intermetallic BaSr₂Ag₄ in Immm, #71
functional: TM
remark: doubtful: it includes the strain energy of another functional's geometry
formation energy: -0.15 eV per atom

intermetallic Ti₃FeRh₂ in P4/mmm, #123
functional: LDA
formation energy: -0.68 eV per atom